First-principles data

At the MACE-MPA-0 (machine-learned potential) level, the (110) surface of Mn3Al (space group Fm-3m) (4.0 Å film) (remark: not the ground state) shows a surface energy of 1.88 J/m^2.

According to DFT-LDA, HfPdSi(010) surface (space group Pnma) (7.7 Å film) (remark: doubtful: it includes the strain energy of another functional's geometry) has a surface energy of 2.66 J/m^2.

At the GGA-PBE level, the (001) surface of In2WO6 (space group P42/mnm) (4.8 Å film) shows a surface energy of 1.31 J/m^2.

At the EAM (force field) level, L11 PtAg(101̄0) surface (4.9 Å film) shows a surface energy of 1.81 J/m^2.

At the GGA-PBE level, the (010) surface of YCoC2 (space group Amm2) (11.3 Å film) shows a surface energy of 2.30 J/m^2.

At the GGA-PBE level, ordered Hf₀.₅Ti₀.₅N(001) surface (space group Pmmn) (12.5 Å film) shows a surface energy of 2.78 J/m^2.

According to PET-OMAD-S (machine-learned potential), the (11-20) surface of Al2CS (space group R3m) (5.2 Å film) has a surface energy of 1.37 J/m^2.

At the r²SCAN level, Hf₄N₃(100) surface (space group I4/mmm) (6.7 Å film) shows a surface energy of 1.69 J/m^2.

According to GGA-PBE, MnVO₄(100) surface (space group Pmn2₁) (4.3 Å film) has a surface energy of 0.88 J/m^2.

At the PET-MAD-S 1.6 (machine-learned potential) level, bcc Ta(111) surface (4.8 Å film) shows a surface energy of 3.00 J/m^2. Experiment gives Ta (Im-3m) a mean surface energy of 2.5 J/m² (at the melting point).

According to SevenNet-l3i5 (machine-learned potential), WMo₂(010) surface (space group Fmmm) (8.9 Å film) has a surface energy of 2.83 J/m^2.

At the WC level, W(110) surface (space group Im3̄m) (6.7 Å film) (remark: doubtful: it includes the strain energy of another functional's geometry) shows a surface energy of 3.60 J/m^2. Experimentally, W (Im-3m) has a mean surface energy of 2.8 J/m² (solid-vapor surface).